Calculations on a neutral Sc vacancy (site 3 of 3) in Sc5GaN6 (space group C2/m) (36-atom cell, from the pure elements) with PET-OMat-S (machine-learned potential) yield a formation energy E_f of 8.67 eV.
Calculations on neutral antisite Ti on the Sr sublattice in cubic strontium titanium oxide (40-atom cell, chemical potentials of the pure elements) with HSE06 (remark: doubtful: it includes the strain energy of another functional's geometry) yield a formation energy E_f of 3.76 eV.
With r2SCAN, we obtain for neutral interstitial Sn in SnAuAg (space group F-43m) (24-atom cell, chemical potentials of the pure elements) a formation energy E_f of 1.35 eV.
With HSE06, we obtain for a neutral vacant Rh site in Rh3CaO4 (space group Pm-3n) (32-atom cell, chemical potentials of the pure elements) (remark: doubtful: it includes the strain energy of another functional's geometry) a formation energy E_f of 2.71 eV.
With r2SCAN, we obtain for a neutral Bi-on-S antisite in a sheet of Bi2S2Se (35-atom cell, from the pure elements) a formation energy E_f of 1.72 eV.
Calculations on a neutral vacant S site (site 5 of 5) in Zn4Mg2S5Se (space group Cm) (36-atom cell, chemical potentials of the pure elements) with HSE06 yield a formation energy E_f of 4.00 eV.
With LDA, we obtain for a neutral vacant In site in SnIn2Mg9 (space group P4/mmm) (24-atom cell, chemical potentials of the pure elements) a formation energy E_f of 1.49 eV.
Calculations on a neutral vacant S site (site 3 of 4) in SnPb3S4 (space group Pm) (32-atom cell, chemical potentials of the pure elements) with HSE06 (remark: doubtful: it includes the strain energy of another functional's geometry) yield a formation energy E_f of 2.07 eV.
Calculations on a neutral vacant vanadium site in TaHf2VC4 (space group R-3m) (32-atom cell, chemical potentials of the pure elements) with WC (remark: doubtful: it includes the strain energy of another functional's geometry) yield a formation energy E_f of 6.84 eV.
With r²SCAN+rVV10, we obtain for a neutral W vacancy (next to 2 Se, 4 Te and 2 W) in a sheet of W2SeTe3 (36-atom cell, from the pure elements) a formation energy E_f of 2.17 eV.
Calculations on a neutral vacant In site (site 3 of 3) in Ga4In3P6As (space group Cm) (28-atom cell, chemical potentials of the pure elements) with PBEsol (remark: doubtful) yield a formation energy E_f of 3.97 eV.
With PET-OMat-S (machine-learned potential), we obtain for the neutral N interstitial in ZnIr3W2 (space group P4/mmm) (24-atom cell, chemical potentials of the pure elements) a formation energy E_f of 0.93 eV.
With HSE06, we obtain for a neutral Tl vacancy in RbTlS5 (space group Cm) (28-atom cell, from the pure elements) a formation energy E_f of 1.49 eV.
With PBEsol, we obtain for a neutral vacant Tl site in thallium astatide (space group Fm-3m) (Tl-rich environment, 32 atoms per supercell) (remark: doubtful) a formation energy E_f of 1.25 eV.
Calculations on neutral antisite Ni on the vanadium sublattice in Ni3VZr2 (space group R-3m) (24-atom cell, chemical potentials of the pure elements) with LDA (remark: doubtful: it includes the strain energy of another functional's geometry) yield a formation energy E_f of -0.65 eV.
Calculations on neutral antisite Ir on the Zr sublattice in Ir4ZrMg3 (space group Im-3m) (32-atom cell, chemical potentials of the pure elements) with vdW-DF-cx (remark: doubtful: it includes the strain energy of another functional's geometry) yield a formation energy E_f of 3.52 eV.